Relaxed structures from a DFT study of the aqueous cleavage of the Si-O bond of Si(CH2CH2CF3)(OH)2-OSiH3 (a cluster model of a low-k film or a silane's monolayer) by HF2⁻; 3 further explicit waters

They can include metastable forms and fragments. Learned potentials proposed many of the starting structures.

The reactants' complex (3 C, 5 F, 16 H, 6 O and 2 Si atoms, charge -1, singlet), relaxed in B3LYP-D4 in a continuum of water:
32
pbc="F F F"
O -1.682 0.645 -1.634
Si -0.908 1.329 -0.358
O -1.855 1.48 0.964
C 0.645 0.382 0.043
C 1.646 0.322 -1.115
C 2.838 -0.56 -0.84
F 3.717 -0.558 -1.871
F 3.537 -0.188 0.258
F 2.496 -1.862 -0.642
O -0.551 2.859 -0.828
Si -0.442 3.868 -2.122
F -2.297 -0.658 2.295
F -2.055 -1.905 -1.478
O -1.9 -2.58 0.778
O 0.59 -3.034 1.605
O 0.104 -0.968 3.335
H -1.843 -0.34 -1.605
H -2.055 0.652 1.497
H 1.111 0.831 0.936
H 0.331 -0.634 0.33
H 2.047 1.319 -1.353
H 1.182 -0.072 -2.032
H 0.22 5.114 -1.674
H 0.36 3.241 -3.201
H -1.794 4.187 -2.644
H -2.115 -1.779 1.39
H -0.951 -2.821 0.997
H -1.964 -2.257 -0.3
H 1.236 -2.745 0.943
H 0.543 -2.288 2.258
H -0.812 -0.793 2.99
H 0.619 -0.188 3.078

The products' complex (3 C, 5 F, 16 H, 6 O and 2 Si atoms, charge -1, singlet), relaxed in B3LYP-D4 in a continuum of water:
32
pbc="F F F"
O 2.278 -0.656 -0.184
Si 1.205 -1.406 0.783
O 1.068 -0.717 2.252
C -0.468 -1.624 0.019
C -0.449 -2.32 -1.347
C -1.816 -2.444 -1.969
F -2.672 -3.182 -1.219
F -2.418 -1.246 -2.161
F -1.763 -3.042 -3.185
O 1.34 1.604 -1.208
Si 0.291 1.706 -2.481
F 1.848 -2.877 1.019
F 0.899 2.947 0.836
O -1.521 0.209 3.013
O -1.61 2.26 1.129
O 2.176 1.622 2.637
H 1.984 0.196 -0.611
H 1.531 0.161 2.436
H -0.909 -0.617 -0.068
H -1.099 -2.179 0.732
H -0.045 -3.341 -1.277
H 0.171 -1.77 -2.072
H 0.57 0.554 -3.368
H -1.118 1.65 -2.011
H 0.486 2.971 -3.236
H 1.174 2.187 -0.383
H -1.59 0.932 2.348
H -0.652 -0.196 2.819
H -0.662 2.54 1.012
H -1.869 1.9 0.267
H 1.955 1.989 3.506
H 1.685 2.188 1.973

The reactants' complex (3 C, 5 F, 16 H, 6 O and 2 Si atoms, charge -1, singlet), relaxed in B3LYP-D4 in a continuum of water:
32
pbc="F F F"
O -1.468 -0.9 0.433
Si -0.44 0.19 1.126
O -1.044 0.561 2.607
C 1.29 -0.468 1.204
C 1.705 -1.236 -0.058
C 3.165 -1.613 -0.071
F 3.529 -2.366 0.995
F 3.491 -2.329 -1.173
F 3.985 -0.531 -0.066
O -0.402 1.546 0.182
Si -1.478 2.674 -0.394
F -3.992 -2.695 3.573
F -3.267 -0.869 2.322
O -1.636 -0.677 -2.323
O 0.711 0.481 -3.361
O 1.995 2.014 -1.321
H -2.28 -1.054 0.986
H -1.919 0.129 2.771
H 1.967 0.385 1.38
H 1.365 -1.122 2.088
H 1.536 -0.652 -0.974
H 1.137 -2.173 -0.157
H -2.818 2.06 -0.547
H -1.553 3.808 0.556
H -0.974 3.142 -1.702
H -3.67 -1.889 3.021
H -2.401 -0.115 -2.518
H -1.648 -0.787 -1.344
H 1.163 0.994 -2.66
H -0.092 0.109 -2.934
H 2.755 1.523 -0.973
H 1.285 1.861 -0.668

An intermediate (3 C, 5 F, 16 H, 6 O and 2 Si atoms, charge -1, singlet), relaxed in B3LYP-D4 in a continuum of water:
32
pbc="F F F"
O 0.564 1.38 1.539
Si -0.455 1.471 0.177
O -1.462 2.808 -0.064
C -0.448 0.044 -1.063
C 0.729 -0.061 -2.032
C 0.671 -1.277 -2.918
F 1.731 -1.348 -3.763
F 0.674 -2.447 -2.219
F -0.437 -1.319 -3.699
O -1.775 0.692 1.117
Si -3.313 1.142 1.431
F 4.193 0.442 -0.618
F 0.842 2.329 -0.618
O -1.033 -1.755 2.036
O 1.355 -2.459 0.881
O 2.754 -0.165 1.228
H 0.115 0.978 2.298
H -1.031 3.519 -0.559
H -0.532 -0.885 -0.482
H -1.395 0.125 -1.625
H 0.785 0.806 -2.705
H 1.688 -0.12 -1.498
H -4.12 1.335 0.196
H -3.947 0.049 2.217
H -3.403 2.385 2.243
H 3.568 0.186 0.146
H -1.32 -0.857 1.723
H -0.953 -1.672 2.998
H 1.167 -2.551 -0.066
H 0.485 -2.212 1.287
H 2.002 0.475 1.339
H 2.303 -1.037 1.074
